Computed values

When SnSi7 in P3m1 (-1.6% uniaxial strain along [1-100]) is calculated with CHGNet 0.3.0 (machine-learned potential), the mean atomic volume is 22 A^3/atom.

When Ag2 Ge1 Se2 Te2 Zn1 in C2 is calculated with GW (G0W0@r²SCAN), the computed band gap is 0.3 eV.

We ran PBEsol on SrCaTi2SnO8 in Cm (remark: doubtful) and found that its electron effective mass is 2.18 mₑ.

When Cd1 Co2 P2 in I4/mmm (+0.75% biaxial strain in the (100) plane) is calculated with WC, the computed band gap is 0.0 eV.

When Cs1 F1 H1 in C2/m (-0.75% uniaxial strain along [100]) is calculated with PET-OMAD-S (machine-learned potential), the mean atomic volume is 22 A^3/atom.

We ran r2SCAN on C1 O1 Sc4 in P2/m and found that its mean bond length between the O site and its 6 nearest neighbours is 2.259 Å.

When hcp Au in P6_3/mmc (-1% uniaxial strain along [11-20]) is calculated with LDA, the DOS near EF (about ±0.2 eV) is 0.283 states/eV per atom and the ⟨vF⟩ is 13.53 10⁵ m/s.

When Br1 Ca1 Cl5 Mg1 Tl2 in P1 is calculated with PBEsol, the bulk modulus K is 31 GPa.

When Fe2 Mn1 Pt1 in R-3m (on the lattice of MnFe2Ni) is calculated with PBEsol, the frequency of the lowest Γ-point optical mode (negative values denote imaginary frequencies) is 106.1 cm^-1.

We ran DSH on SrGeTa2O8 in C2/m (on the lattice of SrGeV2O8) and found that its computed band gap is 7.7 eV.

We ran HSE06 on ordered CdSe0.5Te0.5 in P-4m2 and found that its computed min. direct gap is 1.324 eV.

When Cu2 In1 Mg3 in P4/mmm is calculated with r2SCAN, the mass per unit volume is 4.931 g/cm³, the mean distance to the closest neighbouring atom is 2.771 Å, the lattice parameter along the a axis is 3.122 Å, the unit-cell edge length c is 10.87 Å and the mean bond length between the Cu site and its 14 nearest neighbours is 2.935 Å.

We ran vdW-DF3-opt2 on Al2 Pt2 Ta1 V1 in P-4m2 and found that its mean atomic volume is 18 A^3/atom.

When LaRu2 in Fd-3m (on the lattice of LaCo2) is calculated with SevenNet-0 (machine-learned potential), the frequency of the lowest Γ-point optical mode (negative values denote imaginary frequencies) is 53.11 cm^-1.

When PtCu3 in Pm-3m (+2.4% biaxial strain in the (001) plane) is calculated with r²SCAN-L, the DOS near EF (about ±0.2 eV) is 0.439 states/eV per atom, the ⟨vF⟩ is 6.009 10⁵ m/s, the strain energy is 5.925 meV/atom and the ⟨σ∥⟩ (tension positive) is 2.787 GPa.

We ran PBEsol on Fe6 Sb1 Si1 in P4/mmm (remark: without LO-TO splitting) and found that its top zone-centre optical mode is 337 cm^-1.